First-principles data

Task: estimate the TM result for Ni3Sn-type La3Al (remark: doubtful: it includes the strain energy of another functional's geometry).
Answer: E_f -0.22 eV/atom

Q: What does r²SCAN+D3(BJ) give for antimony incorporated on the tin sublattice (SbSn) (site 2 of 2) in MgCd3Sn2O6 in Pm, No. 6 (site fraction 1/8)?
A: The cell length a is 6.412 angstrom, the lattice constant b is 3.296 angstrom, the c-axis lattice parameter is 8.949 angstrom, the average distance from the dopant site to its 4 nearest neighbors is 2.073 angstrom and the change in average atomic volume is 1.735 %.

Task: estimate the rVV10 result for a sheet of BiInSb2Se6 in Cm (1 layer).
Answer: effective mass of electrons 0.16 m_e

Task: estimate the DFT-PBEsol result for Ba6Ni2S3O5 in C2, No. 5.
Answer: density 5.221 g/cm^3, mean NN distance 2.334 angstrom, cell length a 11.96 angstrom, lattice constant b 8.596 angstrom, c-axis lattice parameter 7.402 angstrom and lattice angle β of the conventional cell 110.9 °

Task: estimate the DFT-r2SCAN result for yttrium incorporated on the barium sublattice (YBa) (18-fold site) in Ba3Ga5 in P6_3/mmc, No. 194 (site fraction 1/12).
Answer: cell length a 5.948 angstrom, c-axis lattice parameter 14.36 angstrom, average distance from the dopant site to its 18 nearest neighbors 3.993 angstrom and change in average atomic volume -0.111 %

Task: estimate the DFT-r2SCAN result for phosphorus incorporated on the sulfur sublattice (PS) (site 3 of 4) in Pb7SnS8 in P4/mmm, No. 123 (site fraction 1/16) (remark: doubtful).
Answer: substitution energy E_sub 1.88 eV

Q: What does r²SCAN+SOC give for PuCoC2 in Amm2, No. 38?
A: The density of states within about 0.2 eV of the Fermi energy is 0.628 states/eV per atom, the largest local magnetic moment (spin contribution) is 4.600 μB and the maximum magnitude of the site-projected orbital moment is 1.555 μB.

Q: What does rev-vdW-DF2 give for In2Ga2Te3S3 in Cm, No. 8?
A: The median energy of optical transitions is 3.571 eV and the mixing energy relative to InGaS3 and InGaTe3 in the Cmc21 structure is 56.87 meV atom⁻¹.

Q: What does HSE06+D3(BJ) give for a 2D sheet of NbTe5 in Cmcm, No. 63 (2-layer)?
A: The work function Φ is 4.17 eV.

Task: estimate the DFT-r2SCAN result for arsenic incorporated on the selenium sublattice (AsSe) (site 2 of 2) in Cd3SSe2 in P31m, No. 157 (site fraction 1/12).
Answer: substitution energy E_sub 2.37 eV

Q: What does DFT (LDA) give for TaNiRh in C2, No. 5 (remark: doubtful: it includes the strain energy of another functional's geometry)?
A: The mixing energy relative to TaRh2 and TaNi2 in the Immm structure is -27.66 meV atom⁻¹.

Task: estimate the DFT-PBEsol result for a film with its surfaces parallel to the (110) planes of Sr2MgAu (thickness t ≈ 8 Å (ordered-cell indices)).
Answer: work function Φ 2.66 eV

Task: estimate the PBEsol+D3(BJ) result for phosphorus incorporated on the selenium sublattice (PSe) in Hg3Se2Cl2 in I2_13, No. 199 (site fraction 1/8).
Answer: net μ_spin per cell 1 μB and largest local magnetic moment (spin contribution) 0.467 μB

Task: estimate the DFT-r2SCAN result for the (11-20) surface plane of InGa2AlP4 in P3m1, No. 156 (5.9 Å thick film).
Answer: calculated minimum direct band gap 1.456 eV

Task: estimate the mBEEF result for Si substituting for Ga (9-fold site) in Mg2Ga in P31c (1 in 18) (remark: doubtful: the cells may differ in a second way, such as a distortion that only some of them made, so their differences needn't come from the stated change).
Answer: density of states within about 0.4 eV of the Fermi energy 0.324 states/eV per atom

Task: estimate the DFT-PBEsol result for the (110) surface plane of MnFe4PtNi4 in P4mm, No. 99 (3.6 Å thick film).
Answer: density of states within about 0.2 eV of the Fermi energy 1.030 states/eV per atom, spin polarization near the Fermi level -51.46 % and largest local magnetic moment (spin contribution) 3.833 μB

Q: What does MACE-MPA-0 (machine-learned potential) give for BaGa2Te4 in Cccm?
A: The Debye temperature from elastic constants is 157.8 K.

Task: estimate the HISS result for a neutral oxygen interstitial (O_i) in SrRh2O6 in P-31m, No. 162 (periodic cell with 27 atoms).
Answer: net μ_spin per cell 12 μB and largest local magnetic moment (spin contribution) 0.973 μB

Q: What does DFT-r2SCAN give for the (110) surface plane of ordered Hf0.5Zr1.5Au in P4mm, No. 99 (6.9 Å thick film)?
A: The density of states within about 0.2 eV of the Fermi energy is 1.431 states/eV per atom.

Task: estimate the DFT-PBEsol result for a film with its surfaces parallel to the (110) planes of K2CuO2 (thickness t ≈ 11 Å (ordered-cell indices)).
Answer: work function Φ 3.67 eV

Q: What does rMS-RPBEl give for Cu substituting for Ni in MgNiSi3 in C2/m (1 in 10)?
A: The density of states within about 0.4 eV of the Fermi energy is 0.238 states/eV per atom.

Q: What does r²SCAN+rVV10 give for the (110) surface plane of Mn3Co in Fm-3m, No. 225 (7.9 Å thick film) (remark: doubtful: it includes the strain energy of another functional's geometry)?
A: The surface energy is 2.06 J m-2.

Q: What does MVS give for the (010) surface plane of barium monosilicide in Pnma, No. 62 (10.2 Å thick film)?
A: The density of states within about 0.2 eV of the Fermi energy is 0.792 states/eV per atom.

Q: What does HSE06+D3(BJ) give for a sheet of TaMoS2Se2 in P2/m (1 layer) (remark: doubtful: it includes the strain energy of another functional's geometry)?
A: The E_f is -0.82 eV/atom.